AsGa2Ti6 (10-10) (P-62m), 18.1 Å thick; rMS-RPBEl; density of states within about 0.2 eV of the Fermi energy: 0.975 states/eV per atom
Ir5PtSc6 (010) (Cmmm), 13.3 Å thick; DFT-PBEsol; E_vac − EF: 4.05 eV
HfI6Na2 (R-3), 2D sheet, 3-layer slab; HSE06+D3; ionization potential (IP): 7.10 eV
Ag2Cd6SrZn2 (Amm2); MS-B86bl; density of states within about 0.4 eV of the Fermi energy: 0.379 states/eV per atom
Cu2GaAlS4 (Fmm2); PBEsol+D3(BJ); theoretical energy gap: 0.87 eV
Co2Cu5 (Immm), (100) surface, 4.9 Å film; DFT (r2SCAN) (remark: doubtful); density of states within about 0.2 eV of the Fermi energy: 0.394 states/eV per atom; spin polarisation near the Fermi level: -10.34 %
CuAl2-type AgIn2, hafnium on the indium site, 1/16 substitution; DFT (r2SCAN); substitution energy E_sub: 0.49 eV
Fe8Mn3Si5 (Pm-3m), neutral silicon-site vacancy (site 3 of 3), supercell size: 32 atoms; DFT (r2SCAN) (remark: doubtful); average outward displacement of the defect's nearest neighbors: -0.019 Å; maximum host-atom displacement Δr_max: 0.022 Å
LaPdSi (P2_13); MACE-MPA-0 (machine-learned potential); incompressibility: 90 GPa
Co2GeSiV (Cmcm); HISS (remark: doubtful: the cells may be in different spin or electronic states, so their differences needn't come from the stated change); density of states within about 0.4 eV of the Fermi energy: 0.259 states/eV per atom; spin polarisation near the Fermi level: -41.51 %; highest spin magnetic moment among all atomic sites: 2.385 μ_B
SSeTi, 2D sheet; rev-vdW-DF2 (remark: doubtful); E_vac − EF: 5.67 eV
Cu3Zr (0001) (P6_3/mmc), 6.3 Å thick; r2SCAN+SOC; density of states within about 0.2 eV of the Fermi energy: 0.935 states/eV per atom